DFT results

Compound, Case, Method, Remark, 0 K thermochemical limit for the reaction [eV]
the gas-phase dissociative ionization e⁻ + SnCl2(py) → SnCl2⁺ + pyridine + 2 e⁻, py: pyridine, PBE0-D3(BJ)//ωB97X-D3(BJ), not checked against measurements, 10.86
the gas-phase dissociative ionization e⁻ + TiCl(OMe) → TiCl + OCH3⁺ (rearranged) + 2 e⁻, -, B2GP-PLYP-D3(BJ)//ωB97X-D3(BJ), not checked against measurements, 12.12
the gas-phase dissociative electron attachment e⁻ + TiF → Ti + F⁻, -, ωB97M-V//ωB97X-D3(BJ), not checked against measurements; a ground state's spin is unsure, 2.41
dissociative ionization of gas-phase SbCl3(OH2) by electron impact to give SbCl2(OH2)⁺ + Cl + 2e⁻, -, CCSD(T)//ωB97X-D3(BJ), not checked against measurements, 10.53
gas-phase ion-pair dissociation e⁻ + AsFBr → AsF⁺ + Br⁻ + e⁻, -, PBE0-D3(BJ)//ωB97X-D3(BJ), not checked against measurements, 8.95
gas-phase dissociative electron attachment e⁻ + SeCl(NEtMe) → SeCl⁻ + NEtMe, -, ωB97M-V//ωB97X-D3(BJ), not checked against measurements, -0.12
gas-phase reaction e + CdI → I⁺ + Cd + 2e, -, ωB97M-V//ωB97X-D3(BJ), not checked against measurements, 11.32
the gas-phase dissociative ionization e⁻ + BBr3(OMe2) → BBr2(OMe2) + Br⁺ + 2 e⁻, -, r2SCAN-D4//ωB97X-D3(BJ), not checked against measurements, 15.71
gas-phase electron-impact dissociative ionization CuI + e⁻ → Cu⁺ + I + 2e⁻, -, PBE0-D3(BJ)//ωB97X-D3(BJ), "not checked against measurements; includes a large, rough spin-orbit shift", 10.74
the gas-phase dissociative ionization e⁻ + Fe(CO)4(PH3) → Fe(CO)3(PH3) + CO⁺ + 2 e⁻, -, B2GP-PLYP-D3(BJ)//ωB97X-D3(BJ), not checked against measurements; the double hybrid and the other functionals disagree; a ground state's spin is unsure; spin-contaminated, 17.81
gas-phase dissociative ionization e⁻ + ZnH(vinyl) → ZnH⁺ + C2H3 + 2 e⁻, -, PBE0-D3(BJ)//ωB97X-D3(BJ), not checked against measurements, 11.24
gas-phase ion-pair dissociation e⁻ + MoS2 → MoS⁺ + S⁻ + e⁻, -, ωB97M-V//ωB97X-D3(BJ), not checked against measurements, 9.70
gas-phase dissociative ionization e⁻ + MoCpCl2 → MoCl2⁺ + Cp + 2 e⁻, -, B2GP-PLYP-D3(BJ)//ωB97X-D3(BJ), not checked against measurements, 12.52
gas-phase ion-pair dissociation e⁻ + CHClBrI → CHClBr⁺ + I⁻ + e⁻, -, CCSD(T)//ωB97X-D3(BJ), not checked against measurements, 7.11
gas-phase dissociative ionization e⁻ + ZrCl(NMe2) → Zr(NMe2)⁺ (rearranged) + Cl + 2 e⁻, -, CCSD(T)//ωB97X-D3(BJ), not checked against measurements; a ground state's spin is unsure, 10.95
gas-phase DEA channel Sc(SH)2 + e⁻ → Sc(SH)⁻ + SH, -, ωB97M-V//ωB97X-D3(BJ), not checked against measurements, 2.72
process C2F5(g) + e⁻ → C2F4(g) + F⁺(g) + 2e⁻, parent molecule: pentafluoroethyl radical, CCSD(T)//ωB97X-D3(BJ), not checked against measurements, 20.43
O⁻ production by DEA to gas-phase COCl2 with CCl2 as the neutral fragment, -, B2GP-PLYP-D3(BJ)//ωB97X-D3(BJ), not checked against measurements, 5.81
gas-phase dissociative ionization e⁻ + Y(iPr-fmd) → Y + iPr-fmd⁺ (rearranged) + 2 e⁻, "iPr-fmd: N,N'-diisopropylformamidinato", B2GP-PLYP-D3(BJ)//ωB97X-D3(BJ), not checked against measurements; an atom's spin-orbit lowering may be too small, 10.34
the gas-phase dissociative electron attachment e⁻ + SnH3(OMe) → SnH2(OMe) + H⁻, -, ωB97M-V//ωB97X-D3(BJ), not checked against measurements, 2.37
F⁻ production by DEA to gas-phase TaF3Cl2 with TaF2Cl2 as the neutral fragment, -, CCSD(T)//ωB97X-D3(BJ), not checked against measurements, 2.39
gas-phase dissociative ionization e⁻ + RhCp(cod) → Rh(cod)⁺ + Cp + 2 e⁻, "cod: 1,5-cyclooctadiene", PBE0-D3(BJ)//ωB97X-D3(BJ), not checked against measurements, 9.79
process RuF2(OH)(g) + e⁻ → RuF(OH)(g) + F⁺(g) + 2e⁻, -, B2GP-PLYP-D3(BJ)//ωB97X-D3(BJ), not checked against measurements, 20.84
gas-phase dissociative electron attachment e⁻ + SiMe3(CH2Ph) → SiMe2(CH2Ph)⁻ + CH3, -, r2SCAN-D4//ωB97X-D3(BJ), not checked against measurements, 2.57
dissociative ionization of gas-phase Ti(O)H by electron impact to give TiO⁺ + H + 2e⁻, -, PBE0-D3(BJ)//ωB97X-D3(BJ), not checked against measurements, 9.34
the gas-phase ion-pair formation e⁻ + SnCl2(OtBu) → SnCl2⁻ + OtBu⁺ (rearranged) + e⁻, -, B2GP-PLYP-D3(BJ)//ωB97X-D3(BJ), not checked against measurements, 5.71
the gas-phase dissociative ionization e⁻ + nPrCHO → CH3CH2CHCHO⁺ (rearranged) + H + 2 e⁻, parent molecule: butanal, CCSD(T)//ωB97X-D3(BJ), -, 10.74
gas-phase dissociative ionization e⁻ + ZnCl(dmp) → Zn(dmp) + Cl⁺ + 2 e⁻, dmp: 3-dimethylaminopropyl, B2GP-PLYP-D3(BJ)//ωB97X-D3(BJ), not checked against measurements, 17.76
gas-phase ion-pair formation e⁻ + PhOMe → Ph⁻ + OCH3⁺ (rearranged) + e⁻, parent molecule: anisole, B2GP-PLYP-D3(BJ)//ωB97X-D3(BJ), not checked against measurements, 10.41
the gas-phase dissociative ionization e⁻ + RhCp(C2H4)2 → RhCp(C2H4)⁺ + C2H4 + 2 e⁻, -, PBE0-D3(BJ)//ωB97X-D3(BJ), not checked against measurements, 8.30
gas-phase dissociative ionization e⁻ + Zn(OtBu) → Zn⁺ + OtBu + 2 e⁻, -, r2SCAN-D4//ωB97X-D3(BJ), not checked against measurements, 10.80
gas-phase ion-pair formation e⁻ + Htfac → CF3C(OH)CHC(O)CH2⁺ (rearranged) + H⁻ + e⁻, parent molecule: trifluoroacetylacetone (enol), PBE0-D3(BJ)//ωB97X-D3(BJ), not checked against measurements, 11.57